Calculated properties

Within DFT-PBEsol, Ti2MoNiSi4 [Pm, no. 6] ([010], [001] shear strain component = +6.75%) is found to have a mean distance to the nearest neighbour of 2.330 Å, a shortest distance from Ti to its first shell of neighbours of 2.427 Å and a longest distance from Ti to its first shell of neighbours of 2.831 Å.
C15 yttrium dialuminide ((001)-plane biaxial strain: +1.5%, cell clamped out of plane) was studied in DFT-PBEsol, where its mean distance to the nearest neighbour equals 2.936 Å, its shortest distance from Al to its first shell of neighbours equals 2.781 Å and its longest distance from Al to its first shell of neighbours equals 2.802 Å.
Within DFT-PBEsol, ScNiSb [F-43m, no. 216] (cell parameters taken from LuNiSb) is found to have a mean distance to the nearest neighbour of 2.674 Å and a mean distance from the Sc site to its 4 nearest neighbours of 2.674 Å.
Within DFT-PBE, iron monoboride [I41/amd, no. 141] (cell parameters taken from MoB) is found to have a mean distance to the nearest neighbour of 2.057 Å and a mean distance from the Fe site to its 7 nearest neighbours of 2.353 Å.
Within DFT-r2SCAN, Th2Sn [I4/mcm, no. 140] (cell parameters taken from Th2Ge) is found to have a mean distance to the nearest neighbour of 3.147 Å and a mean distance from the Sn site to its 10 nearest neighbours of 3.168 Å.
Within DFT-PBE, In2Ga3P5 [R3m, no. 160] (cell parameters taken from In2Ga3As5) is found to have a mean distance to the nearest neighbour of 2.517 Å and a mean distance from the P site to its 4 nearest neighbours of 2.570 Å.
WMo3C4 [P63/mmc] (+2.4% biaxial strain in the (0001) plane, other dimensions held) was studied in DFT-r2SCAN, where its mean distance to the nearest neighbour equals 2.233 Å, its shortest distance from W to its first shell of neighbours equals 2.228 Å and its longest distance from W to its first shell of neighbours equals 2.228 Å.
Within DFT-PBEsol, CdHgSe2 [P3m1, no. 156] (cell parameters taken from CdHgS2) is found to have a mean distance to the nearest neighbour of 2.534 Å and a mean distance from the Se site to its 4 nearest neighbours of 2.538 Å.